We ran r²SCAN+rVV10 on the ligand transfer F* + AlH(CH3)2 → H* + AlF(CH3)2, which hands H to a top Hf atom (originally bonded to 6 F) on a-HfF4 (in-plane supercell area: 1.39 nm2) (remark: one site of one small amorphous model) and found that its Bader charge of the reacting F atom at the transition state is -0.76 e, its Bader charge of the reacting Hf atom at the transition state is 2.79 e, its Bader charge of the reacting Al atom at the transition state is 2.41 e and its Bader charge of the reacting H atom at the transition state is -0.58 e.

When a Si atom (bonded to 1 H at 1.48 Å and 3 Si at 2.34 to 2.35 Å; bonded to the added H; 5.0 Å into the Si from the interface) at a Si vacancy with added 4 H (charge 0; 3.4 Å into the Si from the interface) in a stack of structural model 3 of SiO2 on (001)-oriented Si is calculated with r²SCAN ΔSCF on HSE06 geometries (remark: atoms' shifts narrowly missed their lab check; one small model of the interface; the frozen core made Si's shifts 12% too large in test molecules), the core-level Si 2p binding-energy shift (relative to the same atom without the defect) is -0.10 eV.

When a zinc atom occupying a hafnium lattice site in ordered Hf0.5Zr0.5O2 (Pc, #7) (spin state with total moment 1 μB for defect charge -1 and 0 μB for defect charge -2) is calculated with DD-r²SCAN (remark: one charge is never the lowest (negative U)), the transition level above valence band (-1/-2) is 1.47 eV and the transition level below conduction band (-1/-2) is 4.86 eV.

When tetragonal (P42/nmc) ZrO2 with Y on 6.25% of the cation sites and W on 3.12% of the cation sites (stress-free, one quasi-random Zr29Y2WO64 cell) is calculated with HSE06 (remark: not checked against measurements), the mean optical permittivity is 4.70.

We ran HSE06 on sulfur at a substitutional site complexed with platinum at a substitutional site in diamond cubic Si (charge 0, spin 1, about C3v symmetry, nucleus: S with 3 Si at 2.32 Å and 1 Pt at 2.42 Å, part of the defect, 2.42 Å from the atom with the most spin) (remark: the ground state is unsure; sensitive to the k-mesh; rough, as it's sensitive to the k-mesh; the isotropic part lacks core polarization) and found that its principal ³³S hyperfine value (smallest in size) is -4.70 MHz, its principal ³³S hyperfine value (middle in size) is -4.70 MHz and its principal ³³S hyperfine value (largest in size) is -6.75 MHz.

When Lu on Hf's site next to a vacancy of O in monoclinic HfO2 (P21/c) (charge -1, on the O site with 4 Hf at 2.14 to 2.25 Å, atom: O with 2 Hf at 2.00 to 2.08 Å and 1 Lu at 2.16 Å, 2.2 Å from the defect) is calculated with PBEsol ΔSCF on r²SCAN geometries (remark: such values missed their lab check), the core-level O 1s binding-energy shift (relative to the same site in the perfect crystal) is -0.55 eV and the core-level O 1s binding-energy shift (relative to the mean over O's sites in the perfect crystal) is -0.79 eV.

When an O atom (bonded to 4 Zn at 1.91 to 2.07 Å) in amorphous In-Zn oxide (In:Zn = 1:2) (defect-free, quenched sample 6) is calculated with r²SCAN with semicore states (remark: such values missed their lab check; a learned potential made the glass), the quadrupole coupling C_Q of ¹⁷O is 2.03 MHz.

When thermal ALD of Mo5Si3 on Si-terminated Mo5Si3(110) from Mo(C6H6)2, then SiH4 (doses: 10 Pa for 2 s then 100 Pa for 10 s, with 5 s purges) is calculated with a mean-field microkinetic model on optB88-vdW//rev-vdW-DF2 (worse than guessing on published processes) (remark: this model missed its lab check; the model has no sink for the precursor's carbon, so any that stays limits growth; no growth of Mo5Si3, with solid SiC favoured; that may be false, as this functional puts deposition too far uphill; the lack of growth may be false, as a ligand can't leave in the model), the net Mo growth per cycle (200 °C) is 0.00 atoms/nm², the net Si growth per cycle (200 °C) is 0.00 atoms/nm², the net Mo growth per cycle (300 °C) is 0.00 atoms/nm² and the net Si growth per cycle (300 °C) is 0.00 atoms/nm².

We ran G0W0@ωB97X-D3(BJ)//ωB97X-D3(BJ) on gaseous InCpMe (name: (cyclopentadienyl)(methyl)indium) (remark: not checked against measurements) and found that its binding energy of occupied level 13 (counted from the highest, with levels of like energy grouped) is 21.8 eV, its binding energy of occupied level 14 (counted from the highest, with levels of like energy grouped) is 22.1 eV, its binding energy of occupied level 15 (counted from the highest, with levels of like energy grouped) is 23.8 eV, its binding energy of occupied level 16 (counted from the highest, with levels of like energy grouped) is 23.9 eV and its binding energy of occupied level 17 (counted from the highest, with levels of like energy grouped) is 26.6 eV.

We ran r²SCAN on a carbon atom occupying a silicon lattice site complexed with an aluminum atom occupying a silicon lattice site in beta-Si3N4 (lowest formation energy configuration for each q) (remark: the pair may not be bound; its two charges lie on unlike sites or axes; not checked against measurements) and found that its transition level above valence band (-1/-2) is 3.84 eV, its pressure coefficient of the transition level's height above the valence band (-1/-2) is 48 meV/GPa and its pressure coefficient of the transition level's depth below the conduction band (-1/-2) is -33 meV/GPa.

When adsorbed SiH4 on Ru(0001) with preadsorbed F at 11.8 atoms/nm² (periodic surface cell of 1.02 square nanometres) is calculated with rev-vdW-DF2, the shortest bond from adsorbate Si to surface Ru is 2.43 Å, the shortest bond from adsorbate H to surface Ru is 1.71 Å and the longest Si-H bond length within the adsorbate is 1.71 Å.

When the TaF* → Ta* + F* elementary step on the (110) facet of Al3Ta (Al termination, 9.3 C/nm² precoverage) (periodic surface cell of 1.4 square nanometres) is calculated with harmonic transition-state theory on RPBE//rev-vdW-DF2 (remark: the surface itself rearranges; the layer rearranges into a lower form than its reference; an adsorbed state may be short-lived; the layer has a lower arrangement that the search missed; the barrier may be too high, as the path starts above the reactants' lowest state; the saddle has no imaginary mode on a rigid slab; counts from the reactant's rearranged layer; the top may be too high, as its layer is in a higher form than the reactant's; the search may have missed a lower arrangement of the layer; may include a further rebuilding of the surface; the barrier may be too low, as DFT didn't follow the whole path), the log10 of the forward rate constant in s⁻¹ (200 °C) is -5.6, the log10 of the forward rate constant in s⁻¹ (300 °C) is -2.5 and the log10 of the forward rate constant in s⁻¹ (400 °C) is -0.3.

When an O atom (bonded to 2 In and 2 Ga; 3.65 Å from the defect) at interstitial H (charge -1; as a hydroxyl; nearest metals Zn at 2.3 Å, In at 2.5 Å, Zn at 2.6 Å, In at 2.8 Å and In at 2.8 Å) in amorphous In-Ga-Zn oxide (In:Ga:Zn = 2:1:3) is calculated with r²SCAN (remark: not checked against measurements; a learned potential made the glass; it may ionize in a larger cell; metals trap two of the electrons, and in HSE06 such forms are almost never as stable as charge +1; without the cell's charged background, about 0.2 eV higher per unit of positive charge; with the core hole its sign may differ), the initial-state O 1s binding-energy shift (relative to its element's mean in the defect-free film) is -0.17 eV and the initial-state O 1s binding-energy shift (relative to the same atom without the defect) is 0.05 eV.

We ran r²SCAN on an O vacancy near the interface of SiO2 on Si0.75Ge0.25(110) strained to Si (depth 5.1 Å in a-SiO2 from interface 1, 2-fold Si-coordinated site, E_F = E_V(Si0.75Ge0.25), O2 molecule as reference) (remark: one site in one model; the carrier is trapped on other atoms nearby; its rebonding leaves an atom further out short of a bond; the defect moves or rebonds away from this site; not checked against measurements) and found that its formation energy (charge +1) is 6.94 eV.

We ran B3LYP-D4/C-PCM on the intermediate in the aqueous cleavage of the Si-N bond of Si(NH2)3-NH2 (a cluster model of silicon nitride) by water (1 further explicit water, in pure water, associative path; at this point: adduct) and found that its Si-N distance (bond to the leaving group) is 2.114 Å, its Si-O distance (new bond) is 1.740 Å and its angle between the new bond and the bond to the leaving group is 179 degrees.

When SiMe3(OH) adsorbed on bare monoclinic ZrO2(-111) (coverage 0.75 per nm², reacted: split into SiC3H9O (on Zr) and H (on O), 1 O-H bond opened) is calculated with RPBE-D3//r²SCAN+rVV10 (remark: not checked against measurements; other products may be lower), the reactive adsorption energy from the gas (negative if exothermic) is -1.77 eV.

We ran HSE06 on a titanium atom occupying an aluminum lattice site complexed with a germanium atom occupying an aluminum lattice site in 2H-AlN (charge +1, spin 1/2, about Cs symmetry, nucleus: Ti with 4 N at 1.95 to 2.11 Å, part of the defect and with the most spin) and found that its net spin on the atom (in its Voronoi cell) is 0.870 electrons, its net s spin on the atom (in its PAW sphere) is 0.007 electrons, its net p spin on the atom (in its PAW sphere) is 0.007 electrons and its net d spin on the atom (in its PAW sphere) is 0.816 electrons.

We ran r²SCAN on a cobalt atom occupying a germanium lattice site in alpha-quartz GeO2 (remark: this charge state isn't settled) and found that its distance from the Co atom to its nearest neighbour, O (charge +4) is 1.69 Å, its displacement of the Co atom from the lattice site (charge +4) is 1.80 Å, its distance from the Co atom to its nearest neighbour, O (charge +1) is 1.71 Å, its displacement of the Co atom from the lattice site (charge +1) is 0.02 Å, its distance from the Co atom to its nearest neighbour, O (charge 0) is 1.77 Å and its displacement of the Co atom from the lattice site (charge 0) is 0.03 Å.

When the band of the Si-O stretch of O bonded to Si and Y (the lower in wavenumber of 2 such; one mode per cell) at the reacting site after the step Y-O-H* + HfCl4 → Y-O-HfCl3* + HCl (earlier: YCp3 binds at O-H and loses Cp as CpH, then H2O replaces the grafted group's Cp with OH, releasing CpH (twice)) on (101) surface of α-cristobalite SiO2 with 4.9 Q³ silanols/nm² (slab model with a cell area of 1.6 nm²) is calculated with r²SCAN+rVV10 (remark: not checked against measurements; one OH had gained or lost an atom beforehand, which the equation doesn't show; the product may have lower forms), the infrared intensity (per cell, field normal to the surface) is 0.2 km/mol.

We ran HSE06 on r²SCAN+rVV10 geometries on γ-InSe (R3m) with As on 6.25% of the Se sites (1.1×10²¹ cm⁻³) (bulk layered crystal, periodic array of neutral dopants, site beside 3 In (in its layer's lower half, along z), at the undoped r2SCAN+rVV10 lattice, site symmetry 3m, no spin-orbit coupling) (remark: this method missed its lab check; another form is close in energy, and other methods may prefer it) and found that its optical effective mass along c (undoped host with as many holes in rigid bands) is 0.317 m_e and its optical effective mass perpendicular to c (undoped host with as many holes in rigid bands) is 1.31 m_e.

We ran HSE06-D3(BJ)//r²SCAN+rVV10 on the reaction H2S(g) → SH* + H* (dissociative adsorption; SH goes to the Ga atom and H to the As atom) at two bonded surface atoms (bare Ga and bare As) on GaAs (111)A (clean, 2x2 reconstruction) (1.66 nm² simulation cell) (remark: not checked against measurements) and found that its adsorption energy before reaction (negative if bound) is -0.50 eV and its reaction energy (from the separated reactants to the product) is -0.73 eV.

When gaseous MoCl3I (name: trichloroiodomolybdenum) is calculated with binary-encounter-Bethe (BEB) theory on G0W0 levels//ωB97X-D3(BJ) (remark: not checked against measurements), the electron-impact ionization rate coefficient (Maxwellian electrons, kT = 2 eV) is 6.3e-16 m³/s, the electron-impact ionization rate coefficient (Maxwellian electrons, kT = 3 eV) is 5.1e-15 m³/s, the electron-impact ionization rate coefficient (Maxwellian electrons, kT = 5 eV) is 3.2e-14 m³/s and the electron-impact ionization rate coefficient (Maxwellian electrons, kT = 10 eV) is 1.6e-13 m³/s.

When Ge–O scission by OH⁻(aq) in the Ge(OH)3-OSiH3 cluster representing the oxide of SiGe (microsolvated by 4 extra waters, 1 mol/L etchant, associative route) is calculated with ωB97M-V/SMD//B3LYP-D4 (remark: this method missed its lab check), the electronic energy of the reactant complex relative to the separated reactants is -91.3 kJ/mol, the electronic energy of the first transition state relative to the separated reactants (Ge-O forms) is -60.4 kJ/mol, the electronic energy of the first intermediate relative to the separated reactants (adduct) is -63.1 kJ/mol, the electronic energy of the second transition state relative to the separated reactants (H transfer) is -64.0 kJ/mol, the electronic energy of the second intermediate relative to the separated reactants (adduct) is -114.8 kJ/mol and the electronic energy of the third transition state relative to the separated reactants (Ge-O breaks) is -79.5 kJ/mol.

We ran rev-vdW-DF2 on a single C adatom on 1L-MoSe2 (remark: the same calculation in r2SCAN+rVV10 missed its lab check on barriers; the adatom is metastable, as it's lower once it enters or rearranges the surface; it may sink or react before it hops) and found that its hopping diffusion barrier in the easiest direction is 2.127 eV.

We ran r²SCAN on a Ga atom (bonded to 4 O; 2.93 Å from the defect) at an O vacancy with one H 4.1 Å away (charge -1; as H on metal; the missing O was bonded to 2 Ga and 1 Zn; the metals nearest to the vacant site are Zn at 1.3 Å, Ga at 1.4 Å, Ga at 2.5 Å, Ga at 3.3 Å and Ga at 3.7 Å) in amorphous Ga-Zn oxide (Ga:Zn = 2:1) (remark: such values missed their lab check; a learned potential made the glass; metals trap two of the electrons; includes a lasting rearrangement of the glass) and found that its quadrupole coupling C_Q of ⁷¹Ga is 17.5 MHz and its field-gradient asymmetry η is 0.46.

When the ledge along [001] on the (110)-oriented surface of Ir (Fm-3m, #225) (no reconstruction, monolayer-high, from the (650) vicinal surface with 14.9 Å wide terraces) is calculated with PBEsol (remark: the same calculation in r2SCAN+rVV10 missed its lab check; not converged with the slab's thickness or the k-mesh), the step formation energy per period is 306 meV and the step formation energy per length is 79.9 meV/Å.

When a Ga atom (bonded to 4 O; 2.99 Å from the defect) at an O vacancy (charge 0; the missing O was bonded to 3 Ga; nearest metals Ga at 1.5 Å, Ga at 1.7 Å, Ga at 2.9 Å, Ga at 3.0 Å and Zn at 3.5 Å) in amorphous Ga-Zn oxide (Ga:Zn = 5:1) is calculated with r²SCAN (remark: such values missed their lab check; a learned potential made the glass; the sign means little, as η is near 1), the quadrupole coupling C_Q of ⁷¹Ga is 15.5 MHz and the field-gradient asymmetry η is 0.96.

We ran optB86b-vdW on r²SCAN geometries on Pt on B's site in TiB2 (P6/mmm) (rich limits set by the pure elements or spontaneous vacancies, ignoring other compounds) (remark: not checked against measurements; may not be converged with the cell's size) and found that its solution energy (Ti-rich, Pt from bulk Pt) is 3.93 eV and its solution energy (B-rich, Pt from bulk Pt) is 5.58 eV.

When the cleavage of the Hf–O bond by aqueous OH⁻ in the Hf(OH)F2-OHf(OH)3 cluster model of HfO2 (explicit solvation by 3 extra waters, 1 molar etchant, hydrolytic mechanism) is calculated with PBE0-D3(BJ)/SMD//B3LYP-D4 (remark: this method missed its lab check; the change with temperature is unreliable; the metal has fewer neighbors than in many solids, so may react far more easily than its film; the metal may hold too few waters; ωB97M-V's barriers on metals are below measured ones; forms with a further bridge, which can be much lower, were left out), the log10 of the Eyring rate per bond in s⁻¹ (80 °C, 1 mol/L of etchant) is 4.1.

We ran PBEsol ΔSCF on r²SCAN+rVV10 geometries on a Cl atom (in Cl4W; bonded to W, and to Pd of the surface; one of 3 alike) of the adsorbed product of the step WCl5 → WCl4* + Cl* on clean (111) surface of palladium (coverage = 0.95/nm2) (remark: its lab check passed, but had no case like this; the product may have lower forms) and found that its core-level Cl 2p3/2 binding energy (from the Fermi level, calibrated to one measured line) is 198.26 eV.

When a zero-bias MIM junction of FE Hf0.5Zr0.5O2(001) (Pca2_1) with Pt(110) on both sides (thickness = 8 cation planes, ordered alloy configuration, misfit strain applied to the fcc Pt electrodes, abrupt interfaces and a single domain assumed, polarization w.r.t. nonpolar cubic fluorite) is calculated with PBEsol with a finer k-mesh on r²SCAN+rVV10 geometries (remark: the same calculation in HSE06 missed its lab check; the electrode is strained by up to 5.7%; an electrode reconstructed), the hole barrier (interface that the polarization points toward) is 1.10 eV.

We ran HSE06+D3(BJ) on a missing sulfur atom with 2 added hydrogen atoms near the monolayer-MoS2/amorphous-HfO2 interface (interface 1, 1.5 Å deep in the monolayer MoS2) (remark: one site in one model; one charge is only metastable; its depth differs with its charge; this method missed its lab check) and found that its transition level above valence band of monolayer MoS2 (0/-1) is 2.42 eV and its transition level above valence band of monolayer MoS2 (-1/-2) is 2.62 eV.